Computed values

bare buckled-dimer Ge(100), p(2×2) cell, following fluorine adsorption to 6.3 × 10¹⁴ cm⁻² (1.28 nm² slab cell) was studied in r2SCAN+rVV10 (remark: from a provisional projection), where its mean ICOHP of the intact Ge–Ge back bonds before modification, for surface Ge bonded to 1 F of the added atoms equals -4.86 eV and its average back-bond ICOHP to Ge after surface modification (unbroken bonds, surface Ge with 1 added F) equals -5.14 eV.